## monoclinic HfO2 (P21/c), Sr on Hf's site next to Zr on Hf's site, charge -1, spin 1/2, about C1 symmetry
PBEsol on HSE06 geometries results
net spin on all the Hf atoms: -0.01 electrons
net spin on all the O atoms: 1.00 electrons
net spin on all the Sr atoms: 0.02 electrons
net spin on all the Zr atoms: 0.00 electrons